Computed values

* CaTi2O9P2 in Pnma: r2SCAN+U total magnetic moment per atom 0.14 μB/atom
* CaLa2Cu in Cmcm: DFT (r2SCAN) average atomic basin volume of calcium from Bader analysis 18.9 Å3, average atomic basin volume of lanthanum from Bader analysis 36.2 Å3, average atomic basin volume of copper from Bader analysis 33.8 Å3
* Y2NiIn2Sn4 in Cmmm: DFT (r2SCAN) ε′(633 nm) -2.5, imaginary part of the dielectric constant at a wavelength of 633 nm 20
* intermetallic CaCu2Zn in P6_3/mmc: DFT (r2SCAN) ω_p 6.51 eV, RMS Fermi velocity 8.57 ×10⁵ m/s, ρ_0 × λ 10.6 ×10⁻¹⁶ Ω m², minimum plasma frequency 4.32 eV, highest plasma frequency ω_p in any direction 7.36 eV, ρ × λ (best axis) 8.60 ×10⁻¹⁶ Ω m²